Compound & Symmetry & Case & Method & Remark & Result \\
\hline
ordered Cs$_{1.5}$K$_{0.5}$AuP & Pm, monoclinic & - & DFT-r2SCAN & - & unit-cell parameter a 6.425 angstrom; cell length b 6.602 angstrom; unit-cell edge length c 6.756 angstrom \\
AlCuNiZr & F$\bar{4}$3m, cubic & substitutional Ag impurity at the Cu site, 1 out of 8 & DFT-HSE06 & - & DOS near E$_F$ (about ±0.4 eV) 0.319 states/eV per atom \\
FeTaTi$_2$ (110) & P4/mmm, tetragonal & film 8.4 angstroms in thickness & r2SCAN+rVV10 & - & electron work function 4.4 eV \\
WP2 & Cmc21 & Mg substituting for W, 1 in 12 & DFT-r2SCAN & - & DOS near E$_F$ (about ±0.4 eV) 0.207 states/eV per atom \\
B$_2$Ni$_2$PdRu & Fmm2, orthorhombic & - & DFT-PBEsol & doubtful: the average over energy may be far from the value at the Fermi level itself, and can even change the other way & DOS near E$_F$ (about ±0.4 eV) 0.692 states/eV per atom \\
AlLiPdZr & F$\bar{4}$3m, cubic & - & DFT-r2SCAN & - & unit-cell parameter a 6.339 angstrom \\
Ca$_6$FNSn$_2$ & Fm$\bar{3}$m, cubic & - & DFT-HSE06 & - & mean atomic volume 24 Å³ per atom \\
Al$_3$Co$_3$GaIr & Pmmm, orthorhombic & - & PET-OMat-S (machine-learned potential) & - & mean atomic volume 12 Å³ per atom \\
Al$_5$S$_8$ & F$\bar{4}$3m, cubic & - & mBEEF & - & DOS near E$_F$ (about ±0.4 eV) 0.417 states/eV per atom \\
La$_2$N$_3$OTa & Immm, orthorhombic & neutral N-site vacancy (next to 2 Ta), cell size N$_{atoms}$ = 35 & DD-r2SCANH & doubtful & total spin magnetic moment of the cell 0.250 μ_B; largest local spin magnetic moment μ$_{spin}$ 0.026 μ_B \\
Ga$_4$Pt$_3$RuY$_2$ & P$\bar{4}$m2, tetragonal & neutral Ru-site vacancy, relative to the pure elements, supercell of 40 atoms & PET-OMat-S (machine-learned potential) & - & energy of formation 0.4 eV \\
FSeY (10$\bar{1}$0) & P6$_3$/mmc, hexagonal & film 7.0 angstroms in thickness & r2SCAN+D3(BJ) & - & electron affinity χ 4.0 eV \\
rhombohedral Sb & R-3m & Au substituting for Sb, 6.25% Au & DFT-r2SCAN & - & DOS near E$_F$ (about ±0.4 eV) 0.374 states/eV per atom \\
Li2O & Fm-3m & Sn substituting for Li, 6.25% Sn & r2SCAN+D3(BJ) & - & total spin magnetic moment of the cell 1 μ_B; largest local spin magnetic moment μ$_{spin}$ 0.324 μ_B \\
Ba$_2$Sb$_4$Sn$_2$Sr (010) & C2/m, monoclinic & film 10.7 angstroms in thickness & DFT-r2SCAN & - & calculated bandgap 0.2 eV \\
Ge$_9$Sn$_5$ & Imm2, orthorhombic & substitutional Sb impurity at the Sn site (site 3 of 5), 1 out of 10 & rVV10 & - & DOS near E$_F$ (about ±0.4 eV) 0.191 states/eV per atom \\
delafossite CuInO$_2$ & R$\bar{3}$m, rhombohedral & substitutional Ru impurity at the Cu site, 1 out of 7 & AM05 & - & calculated energy gap between occupied and unoccupied states 0.000 eV \\
Sr5CaZn6 & Cmmm & - & DFT-PBEsol & - & mean atomic volume 27 Å³ per atom \\
W2MoAl & P42/mmc & In substituting for Al, 1 in 8 & DFT-HSE06 & - & DOS near E$_F$ (about ±0.4 eV) 0.335 states/eV per atom \\
GeMn$_2$ (001) & I4/mmm, tetragonal & film 6.1 angstroms in thickness & DFT-PBEsol & - & average nearest-neighbor distance 2.486 angstrom; slab thickness d between the centres of the outermost atoms 3.615 angstrom; min. internuclear distance 2.486 angstrom \\
AgAu$_2$Mg$_2$ & P4/mbm, tetragonal & neutral Mg-on-Ag antisite, cell size N$_{atoms}$ = 30 & DFT-HSE06 & - & DOS near E$_F$ (about ±0.4 eV) 0.257 states/eV per atom \\
Ba$_2$Rh & P$\bar{3}$m1, trigonal & neutral interstitial C atom, 36-atom cell, Ba-rich growth conditions & DFT-HSE06 & doubtful: it includes the strain energy of another functional's geometry & energy of formation 0.5 eV \\
Co$_3$Pd & - & thin film exposing the (0001) face, ca. 8 Å thick, outermost palladium exchanged for tungsten & DFT-HSE06 & doubtful & electron work function 5.0 eV \\
Ni3GeSi & P-6m2 & (11-20) surface, 7.6 Å film & vdW-DF & - & electron work function 4.6 eV \\